DFT results

Crystal & System & Method & Nuclear quadrupole coupling constant (NQCC) of gallium-69 [MHz] & net spin within the atom's Voronoi cell [electrons] \\
\hline
GaN & complex formed by a N interstitial and Sc substituting for Ga, charge 0, spin 1/2, about C1 symmetry, nucleus: Ga with 4 N at 1.91 to 1.95 Å, 2.54 Å from the atom with the most spin & PBEsol on HSE06 geometries & 31.5 & 0.034 \\